DFT results

In3Au2Ni6Pd in P3m1 / PBEsol / D(E) averaged from about 0.4 eV below to about 0.4 eV above E_F 0.884 states/eV per atom
Lu2O in P-3m1 / HSE06 / calculated energy gap 0.00 eV
CrNb2CN2 in P-3m1 / AM05 / D(E) averaged from about 0.2 eV below to about 0.2 eV above E_F 0.318 states/eV per atom / spin polarization near the Fermi level -5.60 % / largest local magnetic moment (spin contribution) 2.534 Bohr magnetons
AsP3 in R3m, (0001) plane strained biaxially by -1.5% / HSE06+D3(BJ) / D(E) averaged from about 0.2 eV below to about 0.2 eV above E_F 0.063 states/eV per atom
Ta2V2NbCr7Mo4 in I-42m / PBEsol / V/N 13.7 Å^3/atom
Sn4Ag3LiBa2 in P-4m2 / PBEsol / reflectance at 589 nm 46.60 % / refractive index at 589 nm 1.816 / extinction coefficient κ (λ = 589 nm) 2.382 / refractive index at 193 nm 0.867 / extinction coefficient κ (λ = 193 nm) 1.709
α-Ti in P63/mmc, +4.5% shear strain between [0001] and [11-20] / PET-OMat-S (machine-learned potential) / strain-induced change in total energy 4.669 meV per atom / shearing stress 1.786 GPa
Ni2IrV2Si4 in P3m1 / SCAN / V/N 14.1 Å^3/atom
WLuBa2O6 in Fm-3m / PBEsol / D(E) averaged from about 0.2 eV below to about 0.2 eV above E_F 0.278 states/eV per atom
YPo in R-3m / AM05+U / calculated energy gap 0.00 eV
Ru3CrV4 in P4/mmm / PET-OMat-S (machine-learned potential) / C44 88.84 GPa / ν_VRH 0.319 / polycrystalline longitudinal sound velocity 6.420 km/s / shear sound speed (polycrystalline) 3.312 km/s / Debye temperature from elastic wave velocities 466.6 K
Au5Mn in C2/m / PBEsol / net spin moment 0.72 μB per atom
TiS2, sheet, +1% biaxial strain in its plane / PBEsol / lowest zone-center optical phonon frequency (negative if imaginary) 152.9 cm⁻¹
BiS2 in C2/m, under an applied pressure of 1 GPa / HSE06 / V/N 24.0 Å^3/atom
PdSiS in Pca2_1 / PET-MAD-S 1.6 (machine-learned potential) / V/N 16.6 Å^3/atom
ordered Ba0.5Sr0.5TlI3 in R3 / PBEsol / V/N 47.5 Å^3/atom
Y2Cu3RhB4C2 in C222 / r2SCAN / V/N 11.7 Å^3/atom
ordered MgZr0.5Ti0.5O3 in R3, (11-20) plane strained biaxially by +2.4% / GW (G0W0 from PBEsol) / calculated energy gap 5.56 eV
C34H16 in P21/c, -2.25% biaxial strain in the (001) plane / HSE06+D3 / a-axis length 11.26 Å / b lattice parameter 5.057 Å / unit-cell parameter c 16.16 Å / calculated density 1.532 g/cm³ / mean distance to the closest neighbouring atom 1.197 Å / min. C–1NN distance 1.080 Å
MoW5Ta in Fmm2 / EAM (force field) (remark: without LO-TO splitting) / highest optical phonon frequency at Γ 254 cm⁻¹
ordered In0.75Ga0.25P0.25As0.75 in Cm, (001) plane strained biaxially by -2% / GW (G0W0 from r²SCAN) / calculated energy gap 0.67 eV
HgZnSSe in R3m, +3% biaxial strain in the (0001) plane, other dimensions held / PET-MAD-S 1.6+D3(BJ) (machine-learned potential) / lowest zone-center optical phonon frequency (negative if imaginary) 36.25 cm⁻¹
ZnPd2Ag in P4/mmm, Cmmm starting structure / PBEsol / formation energy per atom -0.29 eV per atom
InZr2Se4 in P2/m / BLYP / D(E) averaged from about 0.2 eV below to about 0.2 eV above E_F 0.407 states/eV per atom